DFT results

We ran rVV10 on Ta2Se (space group P4/nmm) (+1.6% strain applied along the [100] axis) and found that its frequency of the lowest Γ-point optical mode (negative values denote imaginary frequencies) is 44.17 cm⁻¹.

When Mo6CuAg (space group Pm-3) is calculated with PET-OMat-S (machine-learned potential), the frequency of the lowest Γ-point optical mode (negative values denote imaginary frequencies) is 51.58 cm⁻¹.

We ran GGA-PBEsol on AlAg2 (space group I4/mmm) and found that its frequency of the lowest Γ-point optical mode (negative values denote imaginary frequencies) is 126.8 cm⁻¹.

We ran PET-OMAD-S (machine-learned potential) on BaRh2Zn (space group R-3m) and found that its frequency of the lowest Γ-point optical mode (negative values denote imaginary frequencies) is 40.59 cm⁻¹.

When Cs2Al2P2S (space group C2/m) (+2% biaxial strain in the (001) plane) is calculated with PET-OMat-S (machine-learned potential), the frequency of the lowest Γ-point optical mode (negative values denote imaginary frequencies) is 45.42 cm⁻¹.

When TaMoN2 (space group Pmma) is calculated with MACE-MPA-0 (machine-learned potential), the frequency of the lowest Γ-point optical mode (negative values denote imaginary frequencies) is 70.28 cm⁻¹.

When Cs2Rb2OAt2 (space group I4/mmm) is calculated with GGA-PBEsol, the frequency of the lowest Γ-point optical mode (negative values denote imaginary frequencies) is 27.32 cm⁻¹.

We ran PET-OMat-S (machine-learned potential) on SrPt2In2 (space group I4/mmm) and found that its frequency of the lowest Γ-point optical mode (negative values denote imaginary frequencies) is 73.12 cm⁻¹.

We ran GGA-PBEsol on YAuInAl4 (space group P4/mmm) and found that its frequency of the lowest Γ-point optical mode (negative values denote imaginary frequencies) is 68.15 cm⁻¹.

When Ba2BeN2 (space group I4/mmm) (+1.5% axial strain along [100] at fixed cross-section) is calculated with r²SCAN, the frequency of the lowest Γ-point optical mode (negative values denote imaginary frequencies) is 73.27 cm⁻¹.

When Ti6GeSi (space group P-6m2) is calculated with PET-OMat-S (machine-learned potential), the frequency of the lowest Γ-point optical mode (negative values denote imaginary frequencies) is 67.33 cm⁻¹.

When SrAl2S4 (space group I422) is calculated with MACE-MPA-0+D3(BJ) (machine-learned potential), the frequency of the lowest Γ-point optical mode (negative values denote imaginary frequencies) is 55.42 cm⁻¹.

When Lu5C (space group R-3m) is calculated with r²SCAN, the frequency of the lowest Γ-point optical mode (negative values denote imaginary frequencies) is 23.41 cm⁻¹.

When Ti4V4C3N (space group I4mm) is calculated with r²SCAN, the frequency of the lowest Γ-point optical mode (negative values denote imaginary frequencies) is 156.4 cm⁻¹.

When In3Ga4P7 (space group R3m) is calculated with GGA-PBEsol, the frequency of the lowest Γ-point optical mode (negative values denote imaginary frequencies) is 35.71 cm⁻¹.

When ZnAl3 (space group Cmmm) is calculated with GGA-PBEsol, the frequency of the lowest Γ-point optical mode (negative values denote imaginary frequencies) is 88.59 cm⁻¹, the electron-phonon coupling constant λ is 0.457 and the electronic mean free path ℓ at 300 K is 16.08 nm.

We ran r²SCAN on La2O2Te (space group I4/mmm) (+0.75% strain applied along the [110] axis) and found that its frequency of the lowest Γ-point optical mode (negative values denote imaginary frequencies) is 69.75 cm⁻¹, its average κ_L at 300 K is 8.081 W/(m K), its κ_ph(300 K) perpendicular to the c axis is 10.01 W/(m K), its c-axis phonon thermal conductivity κ_ph at T = 300 K is 4.232 W/(m K) and its κ_l,avg (300 K, no isotope scattering) is 8.290 W/(m K).

We ran HSE06+D3 on SiH3I (space group Pmn21) (pressurized to 1.5 GPa) and found that its frequency of the lowest Γ-point optical mode (negative values denote imaginary frequencies) is 42.08 cm⁻¹.

We ran r²SCAN on NbAu2 (space group P6/mmm) (at 12 GPa) and found that its frequency of the lowest Γ-point optical mode (negative values denote imaginary frequencies) is 60.09 cm⁻¹.

We ran GGA-PBEsol on Na2In2Se3Te (space group C2) and found that its frequency of the lowest Γ-point optical mode (negative values denote imaginary frequencies) is 38.36 cm⁻¹, its average high-frequency dielectric constant is 5.775 and its direction-averaged n(0) is 2.403.

When MgSeO4 (space group Cmcm) is calculated with r²SCAN, the frequency of the lowest Γ-point optical mode (negative values denote imaginary frequencies) is 120.5 cm⁻¹, the average κ_L at 300 K is 8.469 W/(m K) and the κ_l,avg (300 K, no isotope scattering) is 8.595 W/(m K).

We ran rVV10 on InGaBi2S2 (space group Cm) and found that its frequency of the lowest Γ-point optical mode (negative values denote imaginary frequencies) is 39.98 cm⁻¹.

When Cs4Mg2SnSi (space group Amm2) is calculated with GGA-PBEsol, the frequency of the lowest Γ-point optical mode (negative values denote imaginary frequencies) is 33.97 cm⁻¹.

We ran r2SCAN+D3(BJ) on SrLa2O4 (space group C2/m) and found that its frequency of the lowest Γ-point optical mode (negative values denote imaginary frequencies) is 38.69 cm⁻¹.

When NbOs3 (space group Pm-3m) is calculated with HSE, the frequency of the lowest Γ-point optical mode (negative values denote imaginary frequencies) is 123.7 cm⁻¹.

We ran MACE-MPA-0 (machine-learned potential) on beta-cristobalite SiO2 (space group I-42d) ((110) plane strained biaxially by +1.5%) and found that its frequency of the lowest Γ-point optical mode (negative values denote imaginary frequencies) is 105.8 cm⁻¹.

We ran GGA-PBEsol on SrTiF6 (space group R-3m) and found that its frequency of the lowest Γ-point optical mode (negative values denote imaginary frequencies) is -31.41 cm⁻¹, its average high-frequency dielectric constant is 2.675 and its direction-averaged n(0) is 1.635.

We ran r²SCAN on MgZnSSe (space group P-4m2) ((001) plane strained biaxially by +2%) and found that its frequency of the lowest Γ-point optical mode (negative values denote imaginary frequencies) is 59.79 cm⁻¹, its average high-frequency dielectric constant is 4.902, its direction-averaged n(0) is 2.214 and its birefringence (n_e − n_o) is -0.053.

When SrAuPtSi2 (space group I-4m2) is calculated with GGA-PBEsol, the frequency of the lowest Γ-point optical mode (negative values denote imaginary frequencies) is 51.34 cm⁻¹, the phonon-induced electrical resistivity parallel to the basal plane at 300 K is 41.64 μΩ·cm, the c-axis ρ_e-ph at 300 K is 26.82 μΩ·cm, the electron-phonon coupling constant λ is 0.834 and the electronic mean free path ℓ at 300 K is 4.246 nm.

When In4AlPAs4 (space group Imm2) (+3% axial strain along [100] at fixed cross-section) is calculated with GGA-PBEsol, the frequency of the lowest Γ-point optical mode (negative values denote imaginary frequencies) is 44.89 cm⁻¹.

We ran rev-vdW-DF2 on TaSnSe2 (space group P-6m2) (-1.5% uniaxial strain along [1-100]) and found that its frequency of the lowest Γ-point optical mode (negative values denote imaginary frequencies) is 27.13 cm⁻¹.

When Zr3Ag2AuAl3 (space group P-62m) is calculated with PET-MAD-S 1.6 (machine-learned potential), the frequency of the lowest Γ-point optical mode (negative values denote imaginary frequencies) is 78.97 cm⁻¹.